DFT results

BST 50/50 (BaSrTi2O6) [P4/mmm, no. 123], -1.2% equibiaxial strain in (100)
functional: revPBE
energy relative to the unstrained structure: 3.721 meV per atom
avg. in-plane stress (+ = tension): -4.004 GPa

PtPdSi2 [P21/m, no. 11]
functional: PBE
electronic density of states near the Fermi level (within about 0.4 eV): 0.267 states/eV per atom